Computed values

| compound | space group | case | functional | D(E) averaged from about 0.4 eV below to about 0.4 eV above E$_{F}$ [states/eV per atom] |
|---|---|---|---|---|
| Pt$_{2}$Ni$_{2}$GeSi | P4mm, no. 99 | substitutional Co on the Ni site, on 1 of 8 sublattice sites | optB88-vdW | 0.237 |